Calculated properties

Within r2SCAN, ordered Ba0.75Sr0.25 (P-6m2) is found to have a lowest optical phonon at the zone centre (negative if imaginary) of 13.23 cm⁻¹.
WPt2Cu (P4/mmm) (biaxially strained by -0.75% in the (100) plane) was studied in r2SCAN, where its lowest optical phonon at the zone centre (negative if imaginary) equals 100.7 cm⁻¹.
Within PET-MAD-S 1.6 (machine-learned potential), W3RuN4 (P-3m1) is found to have a lowest optical phonon at the zone centre (negative if imaginary) of 43.37 cm⁻¹.
ZrPtGe (P21/m) was studied in PET-OMat-S (machine-learned potential), where its lowest optical phonon at the zone centre (negative if imaginary) equals 64.38 cm⁻¹.
Within HSE06, Ca3Cu2Zn2P4 (P-3m1) is found to have a lowest optical phonon at the zone centre (negative if imaginary) of 65.46 cm⁻¹.
Within PBEsol, Hf2V3NbN6 (P-6m2) is found to have a lowest optical phonon at the zone centre (negative if imaginary) of 68.68 cm⁻¹, a resistivity from phonons at 300 K (in the basal plane) of 23.18 μΩ cm, a resistivity from phonons at 300 K (along c) of 86.45 μΩ cm, an electron-phonon coupling constant λ of 0.241 and an electrons' mean free path at 300 K of 6.798 nm.
Within r2SCAN+D3(BJ), PtNiS4 (C2/m) is found to have a lowest optical phonon at the zone centre (negative if imaginary) of 133.3 cm⁻¹.
Ba2LuPO6 (Fm-3m) (+1.6% biaxial strain in the (001) plane) was studied in PBEsol, where its lowest optical phonon at the zone centre (negative if imaginary) equals 129.0 cm⁻¹, its mean electronic relative permittivity equals 4.538, its long-wavelength refractive index (mean over directions) equals 2.130 and its birefringence (extraordinary less ordinary index) equals -0.003.